{"compound": "La₄SSe₅", "space_group": "Immm, No. 71", "method": "mBEEF", "me* [m_0]": 0.56}
{"compound": "SrAl2As2", "space_group": "R-3m", "method": "r²SCAN", "a [Å]": 4.047, "unit-cell parameter c [Å]": 26.23}